Crystal & Symmetry & Functional & Result \\
\hline
MnRu5 & P2/m & TASK & N(E) within ~0.4 eV of E$_{F}$ 0.918 states/eV per atom; spin polarization near E$_{F}$ 6.82 %; largest local spin magnetic moment μ$_{spin}$ 3.573 μ_B \\
W$_{3}$MoS$_{4}$Te$_{4}$ & Cm & SOGGA & electron band mass 0.86 m_e \\